formula & case & theory & remark & ¹⁷O quadrupolar coupling constant C_Q [MHz] \\
\hline
non-crystalline In–Ga–Zn oxide with [In]:[Ga]:[Zn] = 1:3:6 & O atom (bonded to 1 Ga and 2 Zn; 3.21 Å from the defect) at an O vacancy holding one H (charge +1; as H on metal; the missing O was bonded to 1 In and 2 Zn; nearest metals Zn at 1.9 Å, In at 2.1 Å, Zn at 2.4 Å, Zn at 3.0 Å and Zn at 3.0 Å) & LAK on r²SCAN geometries & such values missed their lab check; a learned potential made the glass & 5.74 \\